Computed values

Within hybrid DFT (HSE06), BaSrFe2S6 (No. 225) is found to have a density of states N(E) averaged over approximately EF ± 0.2 eV of 0.285 states/eV per atom, a degree of spin polarisation around EF of 0.29 % and a maximum spin magnetic moment on a single atom of 3.791 Bohr magnetons.